Simulation summary

crystal  symmetry  system  functional  remark  result
diamond cubic elemental silicon  -  substitutional indium atom next to a substitutional sulfur atom, charge 0, spin 1/2, about C3v symmetry, nucleus: Si with 4 Si at 2.35 to 2.36 Å, 3.86 Å from the atom with the most spin, mean of 3 alike  r2SCAN on HSE06 geometries  probably depends on the cell's size  Voronoi spin population of the atom 0.009 electrons
hexagonal lanthanum(III) oxide  P-3m1  substitutional cobalt impurity at the lanthanum site, charge +3, spin 5/2, about Cs symmetry, nucleus: La with 7 O at 2.35 to 2.69 Å, 3.97 Å from the atom with the most spin, mean of 2 alike  r2SCAN on HSE06 geometries  a lower, rearranged state exists  Voronoi spin population of the atom 0.005 electrons
carbon  Fd-3m  substitutional aluminum atom next to a substitutional beryllium atom, charge 0, spin 1/2, about Cs symmetry, nucleus: C with 4 C at 1.53 to 1.55 Å, 2.41 Å from the atom with the most spin  r2SCAN on HSE06 geometries  -  Voronoi spin population of the atom 0.029 electrons
3C-gallium(III) phosphide  -  gallium-on-phosphorus antisite, charge -1, spin 1/2, about Cs symmetry, nucleus: Ga with 4 P at 2.36 Å, 6.01 Å from the atom with the most spin, mean of 2 alike  r2SCAN on HSE06 geometries  -  Voronoi spin population of the atom 0.017 electrons
4H-SiC  P63mc  Be on Si's site next to S on C's site, 4H polytype, charge +1, spin 1/2, on the hexagonal site of Si and the quasi-cubic site of C, about C1 symmetry, nucleus: Si with 4 C at 1.87 to 1.90 Å, 1.87 Å from the atom with the most spin  PBEsol on HSE06 geometries  -  Voronoi spin population of the atom 0.008 electrons
cassiterite (stannic oxide)  -  substitutional aluminum impurity at the tin site next to a substitutional antimony impurity at the tin site, charge +1, spin 1/2, about C1 symmetry, nucleus: Sn with 6 O at 2.03 to 2.22 Å, 2.22 Å from the atom with the most spin, the lower in isotropic coupling's size of 2 such  r2SCAN on HSE06 geometries  -  Voronoi spin population of the atom -0.007 electrons
hexagonal boron nitride  -  substitutional silicon impurity at the boron site next to the nitrogen vacancy, at the measured lattice, charge -1, spin 1/2, about C2 symmetry, nucleus: Si with 2 N at 1.85 to 1.86 Å and 2 B at 1.96 to 1.97 Å, part of the defect and with the most spin  HSE06  -  Voronoi spin population of the atom 0.377 electrons; atomic s spin population ρs (PAW sphere) 0.006 electrons; p-orbital spin population in the atom's PAW sphere 0.142 electrons; d-projected spin magnetization within the atom's PAW sphere 0.022 electrons
sinoite (disilicon dinitride oxide)  -  substitutional carbon impurity at the nitrogen site next to an oxygen-on-nitrogen antisite, charge +1, spin 1/2, about C1 symmetry, nucleus: Si with 1 O at 1.61 Å, 2 N at 1.72 to 1.73 Å and 1 C at 1.81 Å, 1.81 Å from the atom with the most spin  PBEsol on HSE06 geometries  -  Voronoi spin population of the atom 0.012 electrons
beta-trisilicon tetranitride  -  interstitial iridium atom, charge 0, spin 1/2, about C1 symmetry, nucleus: Ir with 3 N at 2.23 to 2.43 Å and 1 Si at 2.34 Å, part of the defect and with the most spin  r2SCAN on HSE06 geometries  -  Voronoi spin population of the atom 0.778 electrons
zincblende SiGe  -  substitutional yttrium impurity at the silicon site, an ordered alloy, charge 0, spin 1/2, about Cs symmetry, nucleus: Ge with 3 Si at 2.37 to 2.39 Å and 1 Y at 2.82 Å, part of the defect and with the most spin  r2SCAN on HSE06 geometries  sensitive to the k-mesh  Voronoi spin population of the atom 0.326 electrons
monoclinic zirconium oxide  P21/c  substitutional chlorine impurity at the oxygen site next to a substitutional niobium impurity at the zirconium site, charge -1, spin 1/2, on the O site with 3 Zr at a mean 2.09 Å, about C1 symmetry, nucleus: Nb with 6 O at 2.12 to 2.34 Å and 1 Cl at 2.39 Å, part of the defect and with the most spin  r2SCAN on HSE06 geometries  -  Voronoi spin population of the atom 0.819 electrons
wurtzite gallium(III) nitride  P63mc  substitutional calcium impurity at the gallium site next to a substitutional silicon impurity at the gallium site, charge +1, spin 1/2, about C1 symmetry, nucleus: Si with 4 N at 1.73 to 1.80 Å, part of the defect, 5.36 Å from the atom with the most spin  PBEsol on HSE06 geometries  -  Voronoi spin population of the atom 0.000 electrons
alpha-Al2O3  R-3c  Ca on Al's site next to La on Al's site, charge 0, spin 1/2, about C1 symmetry, nucleus: Al with 6 O at 1.86 to 1.99 Å, 1.86 Å from the atom with the most spin  r2SCAN on HSE06 geometries  -  Voronoi spin population of the atom -0.005 electrons
monoclinic HfO2  P21/c  S on O's site next to Sr on Hf's site, charge -1, spin 1/2, on the O site with 3 Hf at a mean 2.08 Å, about C1 symmetry, nucleus: Hf with 7 O at 2.06 to 2.25 Å and 1 S at 2.73 Å, 2.73 Å from the atom with the most spin  r2SCAN on HSE06 geometries  this charge is never the stable one  Voronoi spin population of the atom -0.006 electrons
zinc-blende InP  F-43m  In on P's site, charge 0, spin 1, about C3v symmetry, nucleus: In with 4 P at 2.54 to 2.56 Å, 6.56 Å from the atom with the most spin, mean of 3 alike  r2SCAN on HSE06 geometries  -  Voronoi spin population of the atom 0.007 electrons
rutile titania  -  substitutional palladium impurity at the titanium site, charge +1, spin 1/2, about C1 symmetry, nucleus: Pd with 6 O at 1.94 to 1.98 Å, part of the defect, 1.94 Å from the atom with the most spin  r2SCAN on HSE06 geometries  a lower, rearranged state exists  Voronoi spin population of the atom 0.127 electrons